Simulation summary

(101) surface of α-cristobalite SiO2 with 4.9 Q³ silanols/nm², band of the bend of OH bonded to Si (mixed with the Si-O stretch of OH bonded to Si; motion of the slab's own bonds; 3 modes per cell) at the reacting site before the step O-HfBr3* + H2O → O-HfBr2(OH)* + HBr (earlier: HfBr4 binds at O-H and loses Br as HBr), in-plane cell area of 1.6 nm²; PBEsol (remark: not checked against measurements; less sure, as it couples to atoms that were held; rough, from few k-points); IR band intensity per simulation cell (sum over both field directions parallel to the surface) 600 km/mol